PBEsol predicts that CdCl3 (C2) has a static dielectric constant ε_0 of 6.5.
PBEsol gives CsAsF4 (C2) a static dielectric constant ε_0 of 6.8.
r²SCAN predicts that SnPbTi2O6 (I4mm) (remark: doubtful: two programs disagree under PBEsol) has a static dielectric constant ε_0 of 37.9.
r²SCAN predicts that Ga2S3 (R-3) (remark: doubtful) has a static dielectric constant ε_0 of 27.9. In experiments on Ga2S3 (γ, F-43m), the static permittivity is 7.5 (298 K, infrared reflectivity).